Simulation summary

Q: What does LDA on r2SCAN+rVV10 geometries give for a shorted FeCAP made of (001)-oriented Pca21 HfO2 and Cu(111) electrodes (8-cation-layer monodomain film, abrupt interfaces, face-centered cubic copper strained to match, cubic fluorite as the polarization reference) (remark: not checked against measurements; the electrode is strained by up to 5.3%)?
A: The out-of-plane electric field in the film (negative if it opposes the polarization) is 3.1 MV/cm.

Q: What does hybrid DFT (HSE06) give for a Si dangling bond (backed by three Si, a centre of the Pb family) near the interface of SiO2 on Si(001) (model 3) (0.9 Å into the Si from interface 1, total charge 0, reaction: Si-H + NH3 → Si-NH2 + H2) (remark: one path at one site in one model; not checked against measurements)?
A: The energy of the initial state relative to the neutral passivated site alone and NH3 in the gas is 0.20 eV, the energy of the transition state relative to the neutral passivated site alone and NH3 in the gas is 1.50 eV and the energy of the final state relative to the neutral passivated site alone and NH3 in the gas is 0.44 eV.

Q: What does r2SCAN+rVV10 give for a gain peak (mostly the Si-H stretch of SiH3 bonded to O; the 3rd highest in wavenumber of 3 such) in the infrared difference spectrum (after less before, reacting groups only, field normal to the surface, 20 cm-1 line width) of the step O-H* + SiH3(NiPr2) → O-SiH3* + HNiPr2 on a-InGaZnO4 terminated by OH at an areal density of 6.9 nm⁻² (1.2 nm² per periodic cell) (remark: such values missed their lab check in r2SCAN+rVV10; one small patch, and a learned potential made the glass; the product may have lower forms)?
A: The harmonic wavenumber is 2123 cm-1.

Task: estimate the r2SCAN molecular dynamics result for the recoil ejection of W from the surface of initially clean W(110) with 4.7 Cl atoms added per nm² (kick along the outward normal to W, 10 W-W and 2 W-Cl bonds to the surface, 1.83 Å below the highest atom, 0.85 nm² cell at 0 K, one trajectory at 13.31 eV recoil).
Answer: greatest force pulling the W back 7.09 eV/Å, rise of the W at the greatest force 0.82 Å, angle of its flight from the normal (as the W comes clear) 23 degrees, kinetic energy of its lateral motion (as the W comes clear) 0.10 eV, kinetic energy of the slab (as the W comes clear) 2.14 eV and largest displacement in the slab (as the W comes clear) 1.78 Å